- interstitial O close to the interfaces between SiO2 and both polar basal faces of 4H-SiC (model 3), SiO2/4H-SiC(0001) Si-face interface 1, 1.0 Å into the amorphous SiO2, neighbours 2 Si at q = 0 and 2 Si at q = -2: HISS (remark: one site in one model; its rebonding leaves an atom further out short of a bond; the defect moves or rebonds away from this site; the same calculation in HSE06 missed its lab check) effective U for charge state -1 -1.05 eV